| Formula | Case | Theory | Remark | Polar emission angle of reflected argon, measured from the target normal [°] | Angular deflection of the scattered argon from its initial direction [°] |
|---|---|---|---|---|---|
| fluorinated monoclinic HfO2(-111), with 18.3 F per nm², after 2.3 exchanges per nm² of O for 2 F | one impact of a neutral 25 eV Ar atom, incident along the normal, on a line that passes 1.32 Å from F 1.0 Å above the top and 0.56 Å from Hf 0.5 Å below the top, slab at 0 K | r²SCAN molecular dynamics | not checked against measurements; one trajectory, not a mean | 78 | 102 |